Computed values

We ran r²SCAN on substitutional Ir on the Al site (IrAl) in Pt-Al compound PtAl2 [Fm-3m] (remark: not checked against measurements) and found that its heat of solution of iridium (references: bulk Ir and bulk Al) is 1.72 eV. We ran r2SCAN+rVV10 on an unsupported (-101) nanosheet comprising 8 cationic layers of m-HfO2 (P21/c) (with 3 H2O taken up on each face per 35 Å² cell) (remark: not checked against measurements) and found that its mean effective coordination number CN_eff for cation plane 1 from the top surface and its counterpart from the bottom surface is 6.6, its mean effective coordination number CN_eff for cation plane 2 from the top surface and its counterpart from the bottom surface is 6.6, its mean effective coordination number CN_eff for cation plane 3 from the top surface and its counterpart from the bottom surface is 6.7 and its mean effective coordination number CN_eff for cation plane 4 from the top surface and its counterpart from the bottom surface is 6.7. When a short-circuited IrO2(100)/Hf0.5Zr0.5O2(001)/IrO2(100) capacitor with a polar Pca2_1 film and O-terminated electrodes (8 cation planes thick, ordered alloy, rutile IrO2 strained to fit the film, abrupt single-domain model, polarization counted from cubic fluorite, with 1/2 O added for each outermost cation at its top interface, polarized toward the top interface, reached by spontaneous reversal from the opposite polarity, at the interface that the polarization points away from) is calculated with r2SCAN+rVV10 (remark: not checked against measurements; the film reconstructed here), the number of contacts per unit area between film Zr and electrode Ir atoms is 6.3 per nm², the length of the shortest contact between zirconium in the film and iridium in the electrode is 3.06 Å and the average length of interfacial contacts between Zr atoms of the film and Ir atoms of the electrode is 3.24 Å. We ran binary-encounter-Bethe (BEB) theory on G0W0 levels//ωB97X-D3(BJ) on gaseous InCl2(NSi2H6) (name: dichloro(disilylamido)indium) (remark: not checked against measurements) and found that its electron-impact TICS at 100 eV is 20.1 Å², its electron-impact TICS at 200 eV is 15.7 Å², its electron-impact TICS at 500 eV is 9.18 Å² and its electron-impact TICS at 1000 eV is 5.56 Å². When cleavage fracture on a (100) plane decorated with Te_Cu substitutional defects in Cu [Fm-3m] (3.92 Te per nm² or 1 per 4 primitive cells of the plane, neutral cell, cut between atomic planes 1.79 Å apart) is calculated with r2SCAN+rVV10 on r2SCAN geometries (remark: not checked against measurements), the ideal work of separation to form two relaxed surfaces is 2.35 J/m^2. We ran RPBE//rev-vdW-DF2 on the SiH3N(CH3)2* → SiH2N(CH3)2* + H* step on Si-terminated CoSi2(111) at a 1,4-diisopropyl-1,4-diazabutadiene (iPr-dad) precoverage of 0.7 nm⁻² (1.49 nm² cell, iPr-dad: 1,4-diisopropyl-1,4-diazabutadiene) (remark: it may split as it lands; the saddle is mainly another motion than the bond's breaking; the reactant is unbound in this method, so this means little) and found that its transition-state energy relative to the adsorbed reactant is 0.48 eV. When one adsorbed zirconium atom at a step with a triangular microfacet (B type) on the (111) surface of palladium is calculated with transition-state theory on r2SCAN+rVV10 with PBEsol's prefactor (remark: this method missed its lab check on barriers; the adatom is metastable, as it's lower once it enters or rearranges the surface; the program warned about an electronic state; the slab's magnetism may be an artefact; only a scale, as the barrier is under 3 kT), the per-path rate constant for adatom hopping on the terrace at 100 °C is 1.8e+11 s⁻¹, the per-path rate constant for adatom hopping on the terrace at 250 °C is 4e+11 s⁻¹ and the per-path rate constant for adatom hopping on the terrace at 400 °C is 6.2e+11 s⁻¹. We ran RPBE//r2SCAN+rVV10 on the etch step *Ga + *OH + HF(g) + HF(g) → *Ga-F + HF(g) + H2O(g) (HF turning OH into H2O, with a second HF as the proton's relay) on beta-Ga2O3(010) bearing 5.8 terminal OH/nm² and 5.8 bridging OH/nm² (1.37 nm² cell) (remark: not checked against measurements; a better way to the gas may need less) and found that its total desorption energy of the two gaseous products is 1.11 eV. When an N atom (bonded to 2 Si at 1.62 to 1.69 Å with an angle of 117°; 2.4 Å from the defect's centre; 3.9 Å into the amorphous Si3N4 from the interface at the N face (000-1) of Al0.25Ga0.75N) at interstitial H (charge -1; 5.4 Å into the amorphous Si3N4 from the interface at the N face (000-1) of Al0.25Ga0.75N) in a stack of Si3N4 on polar Al0.25Ga0.75N surfaces is calculated with r2SCAN ΔSCF on HSE06 geometries (remark: atoms' shifts narrowly missed their lab check; one small model of the interface; includes a wider rearrangement of the stack; includes this model's interface dipole), the N 1s core-level shift (CLS) from the mean binding energy inside the Al0.25Ga0.75N in the absence of the defect is -2.57 eV. When gas-phase Rh(Me-amd)(CO)2 + O -> Rh(CH3NC(CH2)NCH3)(CO)2 + OH (Me-amd: N,N'-dimethylacetamidinate) is calculated with PBE0-D3(BJ)//ωB97X-D3(BJ) (remark: the same calculation in ωB97M-V missed its lab check on transition metals' reaction enthalpies), the ΔHr(T = 298 K) is -35.2 kJ/mol. We ran LDA on r2SCAN+rVV10 geometries on a polar o-phase (Pca21) ZrO2 (111) layer between two grounded Pd (111) contacts (6 cation planes thick, fcc Pd strained to fit the film, abrupt single-domain model, polarization counted from cubic fluorite) (remark: not checked against measurements) and found that its out-of-plane electric field E_film (negative if opposed to the polarization P) is -1.0 MV/cm. When Be diffusing by the vacancy mechanism in Nb [Im-3m] (on Nb's site, paired with a vacancy of Nb) is calculated with r²SCAN (remark: not checked against measurements), the barrier to long-range 3D migration is 1.06 eV, the highest transition-state energy among the impurity hops, referenced to the ground-state impurity–vacancy complex is 1.06 eV and the vacancy–solute binding energy, positive for attraction is 0.44 eV. When cleavage fracture on a (100) plane decorated with Ir_Ti substitutional defects in titanium nitride (TiN) [Fm-3m] (2.79 Ir per nm² or 1 per 4 primitive cells of the plane, neutral cell, cut between atomic planes 2.12 Å apart, with Ti and N outermost on both sides) is calculated with r²SCAN (remark: not checked against measurements; may depend on the slab's thickness), the change in relaxed cleavage energy per iridium atom (energy of segregation from the crystal to the cleaved surface, negative means embrittlement) is -1.28 eV, the relaxed (W_sep − W_sep,pure)/W_sep,pure is -19.4 % and the ideal work of separation to form two relaxed surfaces is 2.38 J/m^2. We ran harmonic transition-state theory on optB88-vdW//rev-vdW-DF2 on SiH2I2* → SiHI2* + H* on Si-terminated PtSi(011) (b < a < c) with 5.1 F nm⁻² preadsorbed (1.58 nm² cell) (remark: the same calculation in rev-vdW-DF2 missed its lab check on clean surfaces' barriers; it may split as it lands) and found that its log10 of the rate constant of the forward reaction in s⁻¹ at 200 °C is 7.1, its log10 of the rate constant of the forward reaction in s⁻¹ at 300 °C is 8.0 and its log10 of the rate constant of the forward reaction in s⁻¹ at 400 °C is 8.7. We ran DD-r2SCAN + one-dimensional multiphonon theory with HSE06 coupling on substitutional Ru on the In site (RuIn) in zinc-blende InP (net spin 0 μB at charge +1 and 1 μB at charge 0) (remark: other routes probably dominate; such values missed their lab check badly, and real capture can be far faster) and found that its hole capture cross section by direct multiphonon emission at 300 K for the defect in charge state 0 is 8.9e-23 cm². When the complex formed by substitutional N and a H interstitial defect (N_C–H_i) in cubic diamond (C) (net spin 1 μB at charge +1 and 0 μB at charge 0) is calculated with DD-r2SCAN + one-dimensional multiphonon theory with HSE06 coupling (remark: such values missed their lab check badly, and real capture can be far faster), the hole capture cross section by direct multiphonon emission at 300 K for the defect in charge state 0 is 1.7e-16 cm². When the reaction Ir(MeCp)(chd)* → Ir(chd)* + (MeCp)* on Ir(111) precovered with 7.4 O per nm² (1.61 nm² cell, chd: 1,3-cyclohexadiene) is calculated with optB88-vdW//rev-vdW-DF2 (remark: the same calculation in rev-vdW-DF2 missed its lab check on clean surfaces' barriers; an adsorbed state may be short-lived; the path may rise further; only an estimate, as no saddle converged), the transition-state energy relative to the adsorbed reactant is 0.84 eV. When the HF2⁻ etching of the Si-H bond of the SiH2(CH3)-H cluster (model for H-rich SiC or SiCO) in water (3 further explicit waters, etchant at 1 mol/L, associative path) is calculated with ωB97M-V/C-PCM//B3LYP-D4 (remark: this method missed its lab check), the overall free-energy barrier ΔG‡ (25 °C, largest climb from the reactants or any earlier minimum) is 79.2 kJ/mol and the log10 of the reaction rate per bond in 1/s from the Eyring equation at 25 °C with 1 M etchant is -1.1. We ran HSE on S on O's site next to interstitial H in alpha-quartz SiO2 [P3221] (charge 0, spin 1/2, about C1 symmetry, nucleus: O with 2 Si at 1.61 Å, 2.55 Å from the atom with the most spin) (remark: this charge is never the stable one) and found that its site-projected net spin of p character (PAW sphere) is 0.010 electrons. When the reaction Mo((CH3)3CN)2(N(CH3)2)2* → Mo(CH3C(CH2)(CH3)N)((CH3)3CN)(N(CH3)2)2* + H* on Mo(321) precovered with 5.4 Si per nm² (1.67 nm² cell) is calculated with RPBE//rev-vdW-DF2 (remark: the clean surface was searched harder than the layer), the ΔΔE_TS (covered − clean, each vs. gas phase) is 1.31 eV. When an ordered monolayer of the carboxylic acid C5H10O2 (R-COOH → RCOO* + H*, R = butyl, H* on a surface anion) on adsorbate-free rutile-type GeO2(110) (3.74 molecules per nm², 2 per cell) is calculated with optB88-vdW on rev-vdW-DF2 geometries (remark: this kind of calculation missed its lab check; sensitive to the slab's thickness; such changes were mostly too negative), the WF shift vs. uncoated substrate (flat-band vacuum-level step) is -2.41 eV. When Nb diffusing by the vacancy mechanism in Ru-Ti compound RuTi [Pm-3m] (on Ru's site, paired with a vacancy of Ru) is calculated with RPBE on r2SCAN geometries (remark: not checked against measurements; a structure wasn't relaxed in its final electronic state; an upper bound; activation energies built on it missed their lab check), the barrier to long-range 3D migration is 3.79 eV and the highest transition-state energy among the impurity hops, referenced to the ground-state impurity–vacancy complex is 2.30 eV. When the breaking of the In-O bond in a cluster model of In2O3, In(OH)F(H2O)-OIn(OH)2(H2O), by aqueous H2O2 along a pathway that preserves the latter's O-O bond (3 further explicit waters, etchant at 1 mol/L, a path on which the metal first binds the new group) is calculated with ωB97M-V/SMD//B3LYP-D4 (remark: this method missed its lab check; includes the metal's uptake of water; the metal may hold too few waters; forms with a further bridge, which can be much lower, were left out), the electronic complexation energy (reactant complex minus separated reactants) is -132.4 kJ/mol, the ΔE_elec of TS1 (In-O formation) vs. separated reactants is -110.7 kJ/mol, the ΔE_elec (separated reactants → INT, bond intact, new metal-bound group other than H2O) is -127.1 kJ/mol, the ΔE_elec of the In–O bond-breaking transition state TS2 vs. separated reactants is -84.3 kJ/mol and the electronic energy change from the isolated reactants to the product complex is -101.4 kJ/mol. We ran r²SCAN on Ir on Ge's site in diamond-cubic Ge [Fd-3m] (charge -1) (remark: rough, as its electronic state depends on the k-points) and found that its separation between the iridium atom and each of its 3 nearest germanium atoms is 2.35 Å, its radial force constant kr between Ir and each of its 3 nearest Ge neighbours is 11.1 eV/Å², its separation between iridium and its 4th closest neighboring germanium atom is 2.37 Å and its Ir–Ge stretching force constant for the 4th nearest Ge atom is 10.8 eV/Å². When the reaction La-O + NH3 → La-NH2 + H-O of one molecule with one La-O bond in amorphous La2Si2O7 (mean over 3 typical bonds) is calculated with PBE0-D3(BJ) on r2SCAN+rVV10 geometries (remark: the same calculation in r2SCAN+rVV10 missed its lab check on reaction energies; a learned potential made the glass; the search is unsure in glasses with a metal; at some sites the attacked bond doesn't fully break; at some sites it includes a lasting rearrangement of the glass), the net reaction energy E_rxn (reference: molecule in vacuum and empty glass matrix, negative values favorable) is 1.10 eV. We ran HSE on Na on Al's site in GaAl7N8 [Cm] (an ordered alloy, on the 2a site with 4 N neighbours at a mean 1.90 Å) (remark: the host's gap may be too narrow) and found that its (+/0) defect level above the top of the valence band is 0.82 eV, its donor ionization energy (+/0) is 4.41 eV, its acceptor ionization energy (0/-) is 1.29 eV and its (0/-) defect level below the bottom of the conduction band is 3.94 eV. When an O atom (bonded to 2 In and 1 Ga; 3.28 Å from the defect) at an O vacancy holding one H (charge +1; as H on metal; the missing O was bonded to 1 In and 2 Ga; nearest metals Ga at 1.9 Å, In at 2.2 Å, Ga at 2.4 Å, Ga at 2.9 Å and Ga at 3.5 Å) in amorphous InGaO_x (In/Ga = 1/1) is calculated with LAK on r2SCAN geometries (remark: such values missed their lab check; a learned potential made the glass), the ¹⁷O quadrupolar coupling constant C_Q is 4.06 MHz. We ran PBEsol on HSE06 geometries on substitutional vanadium on the Ti site in anatase TiO2 (charge -1, spin 1, about C2v symmetry, nucleus: O with 3 Ti at 1.90 to 2.01 Å, 4.28 Å from the atom with the most spin, mean of 2 alike) and found that its ¹⁷O Fermi contact term is -0.91 MHz, its anisotropic part b of the ¹⁷O hyperfine interaction (A∥ = a_iso + 2b) is 0.06 MHz, its ¹⁷O quadrupole coupling constant is -0.77 MHz and its ∫(ρ↑ − ρ↓) dV over the atom's Voronoi cell is 0.001 electrons. When amorphous Ta2N with one added Sb atom (relaxed from the largest voids, mean over sites) is calculated with r²SCAN (remark: this method missed its lab check; a learned potential made the glass; other atoms move most in some hops; an estimate, as the glass settled further at some sites; some hops don't start from their lowest state; single hops understate the barrier to diffusion), the dissolution energy at the saddle point of the lowest-barrier hop, relative to bulk Sb is 2.76 eV. We ran HSE06 (relaxed in HSE06) + transition-state theory with r2SCAN prefactors on interstitial H in amorphous In-Sn oxide (In:Sn = 5:1) (155-atom sample no. 5) (remark: a learned potential made the glass; the activation energy is too high, to judge by measurements on In-Ga-Zn oxides) and found that its effective activation energy of defect diffusion, charge state +1, 100 to 400 °C is 1.17 eV and its log₁₀(D₀ / cm² s⁻¹) for charge state +1, 100–400 °C is -2.4. When one N2 molecule in Na2Si2O5 glass (at one cell's lowest site, centred 2.31 Å from the nearest atom of the undisturbed glass, closest contact N to Na 2.61 Å) is calculated with r2SCAN+rVV10 (remark: not checked against measurements; a learned potential made the glass; bonds of the glass change), the ΔE_sol (free gas → dissolved state, negative if exothermic) is -0.05 eV and the solution-energy zero-point correction ΔE_ZPE is 0.04 eV. We ran binary-encounter-Bethe (BEB) theory on G0W0 levels//ωB97X-D3(BJ) on gaseous TiOCl2 (name: dichlorooxotitanium) (remark: not checked against measurements) and found that its electron-impact TICS at 12 eV is 0.00811 Å², its electron-impact TICS at 15 eV is 1.35 Å², its electron-impact TICS at 20 eV is 4.13 Å², its electron-impact TICS at 30 eV is 7.73 Å², its electron-impact TICS at 50 eV is 10.7 Å² and its electron-impact TICS at 70 eV is 11.4 Å².